Calculated properties

formula & symmetry & system & functional & remark & result \\
\hline
MnFe2Ge & Fm-3m, no. 225 & - & DFT-PBE & not the ground state & density of states within about 0.2 eV of the Fermi level 1.042 states/eV per atom; mean Fermi velocity 1.371 10⁵ m/s; spin polarisation near the Fermi level 94.08 %; largest spin moment on one atom 2.615 μB; Drude plasma energy (mean over directions) 2.589 eV; resistivity times mean free path, ρλ (mean over directions) 12.95 10⁻¹⁶ Ω m² \\
TiAu2 & I4/mmm & -0.8% biaxial strain in the (001) plane & DFT-PBE & - & density of states within about 0.2 eV of the Fermi level 0.562 states/eV per atom; mean Fermi velocity 2.354 10⁵ m/s; spin polarisation near the Fermi level 38.02 %; largest spin moment on one atom 0.286 μB \\
InPbO2 & P4/mmm, no. 123 & - & AM05 & - & density of states within about 0.2 eV of the Fermi level 0.303 states/eV per atom; mean Fermi velocity 5.022 10⁵ m/s \\
NbMoCo4 & F-43m & +1% uniaxial strain along [111] & DFT-PBEsol & - & density of states within about 0.2 eV of the Fermi level 1.795 states/eV per atom; energy relative to the unstrained cell 1.154 meV/atom; uniaxial stress, positive in tension 3.404 GPa \\
LaTiAl4 & P6/mmm, no. 191 & under uniaxial strain of +4.5% in the [11-20] direction, other dimensions fixed & rev-vdW-DF2 & - & density of states within about 0.2 eV of the Fermi level 0.715 states/eV per atom; energy relative to the unstrained cell 18.26 meV/atom; uniaxial stress, positive in tension 6.217 GPa \\
PbTi2HfS6 & P4/mmm, no. 123 & - & DFT-r2SCAN & - & density of states within about 0.2 eV of the Fermi level 0.466 states/eV per atom \\
InN (indium nitride) & Fm-3m, no. 225 & fixed YN cell & DFT-r2SCAN & doubtful & density of states within about 0.2 eV of the Fermi level 0.030 states/eV per atom \\
AlB2-type holmium diboride & - & (0001) biaxial strain, ε = -2% & DFT-PBE & doubtful & density of states within about 0.2 eV of the Fermi level 0.801 states/eV per atom; spin polarisation near the Fermi level -47.62 % \\
B2 silver iodide & - & - & PBE+D3(BJ) & doubtful & density of states within about 0.2 eV of the Fermi level 0.057 states/eV per atom \\
Pb2HgSe2Te & Immm & - & r2SCAN+rVV10 & doubtful & density of states within about 0.2 eV of the Fermi level 0.215 states/eV per atom \\
Ga2CO & P3m1, no. 156 & - & DFT-PBE & - & density of states within about 0.2 eV of the Fermi level 0.128 states/eV per atom \\
HfAl & P-6m2, no. 187 & - & DFT (LDA) & - & density of states within about 0.2 eV of the Fermi level 1.105 states/eV per atom; mean Fermi velocity 3.726 10⁵ m/s \\
PtTe2 (platinum ditelluride) & P-3m1, no. 164 & - & DFT (LDA) & - & density of states within about 0.2 eV of the Fermi level 0.413 states/eV per atom \\
Ta2NbN3 & P-6, no. 174 & - & LAK & - & density of states within about 0.2 eV of the Fermi level 0.082 states/eV per atom \\
Li4SnSiP4 & Amm2 & at 6 GPa & DFT-PBE & - & density of states within about 0.2 eV of the Fermi level 0.190 states/eV per atom \\
HfTiNb2N4 & P2/m, no. 10 & -1% uniaxial deformation along [010] & DFT-PBEsol & - & density of states within about 0.2 eV of the Fermi level 0.403 states/eV per atom; energy relative to the unstrained cell 1.324 meV/atom; uniaxial stress, positive in tension -3.787 GPa \\
ZrReS3Te & P3m1, no. 156 & (0001) biaxial strain, ε = +2.4% & DFT-PBE & - & density of states within about 0.2 eV of the Fermi level 0.689 states/eV per atom \\
Na2Mg2GeSe & Pmm2, no. 25 & - & PW91 & - & density of states within about 0.2 eV of the Fermi level 0.181 states/eV per atom \\
ordered Ta0.5Nb0.5N & Pmmn, no. 59 & under 10 GPa & r2SCAN+rVV10 & - & density of states within about 0.2 eV of the Fermi level 0.384 states/eV per atom \\
TaHf4C2N3 & R-3m & - & DFT-PBEsol & - & density of states within about 0.2 eV of the Fermi level 0.283 states/eV per atom \\
SrPtSb & P-6m2, no. 187 & fixed BaPtSb cell & DFT-r2SCAN & doubtful: the k-mesh, or the interpolation on it, may be too coarse & density of states within about 0.2 eV of the Fermi level 0.513 states/eV per atom; mean Fermi velocity 5.817 10⁵ m/s \\
MoVN2 & Pmm2, no. 25 & fixed NbVN2 cell & DFT (LDA) & - & density of states within about 0.2 eV of the Fermi level 0.510 states/eV per atom; mean Fermi velocity 3.559 10⁵ m/s \\
AlPt3 & Pm-3m, no. 221 & fixed FePt3 cell & DFT (LDA) & - & density of states within about 0.2 eV of the Fermi level 0.616 states/eV per atom; mean Fermi velocity 4.020 10⁵ m/s \\
PtNiCu6 & P4/mmm, no. 123 & (001) biaxial strain, ε = +3% & DFT-PBEsol & - & density of states within about 0.2 eV of the Fermi level 0.463 states/eV per atom; energy relative to the unstrained cell 3.368 meV/atom; mean in-plane stress, positive in tension 1.669 GPa \\